Crystal; Symmetry; Case; Method; Remark; Result
Hf2ZrSeTe5; P3m1, trigonal; -; rVV10; -; "electronic density of states near the Fermi level (within about 0.2 eV) 0.257 states/eV per atom; Hill-averaged shear modulus GH 19.63 GPa; E_VRH 48.35 GPa; C11 76.64 GPa; C12 16.66 GPa; C13 13.67 GPa"
CaCdH2O2F2; Pm, monoclinic; -; AFQMC; -; cohesion energy 4.113 eV/atom
Mg5CdZn2O8; P4/mmm, tetragonal; at a pressure of 5 GPa; MACE-MPA-0 (machine-learned potential); -; volume per atom 10 Å3/atom
Mg2CdC3N6; C2/m, monoclinic; -; HSEsol; -; calculated band gap Eg 4.1 eV
Ba3ZnO; Pm-3m; -; DFT (PBEsol); -; volume per atom 31 Å3/atom
CaReF6; R-3, rhombohedral; biaxially strained by +2% in the (11-20) plane; DFT (PBEsol); -; magnetization M 0.4 Bohr magnetons per atom
ScZrN; P-6m2, hexagonal; (11-20) in-plane biaxial strain of +1.5%, no out-of-plane cell relaxation; DFT (PBEsol); -; "electronic density of states near the Fermi level (within about 0.2 eV) 0.376 states/eV per atom; strain-induced change in total energy 6.314 meV atom⁻¹; direction-averaged in-plane stress σip (positive for tension) 4.240 GPa"
Zn2HfO4; C2/m, monoclinic; -; DFT (r2SCAN); -; volume per atom 13 Å3/atom
Y4Sb2S3; P-3m1, trigonal; -; r2SCAN+rVV10; doubtful: it includes the strain energy of another functional's geometry; formation energy -1.8 eV/atom
ZnV2O6; Amm2; -; DFT (PBEsol); -; formation energy -2.1 eV/atom
Cs3Cl2I; P-3m1, trigonal; -; DFT (r2SCAN); -; lowest ω_opt(Γ) (< 0 if imaginary) 37.75 cm^-1
SrCaPt2Zn; Imm2; -; DFT (r2SCAN); -; lowest ω_opt(Γ) (< 0 if imaginary) 84.07 cm^-1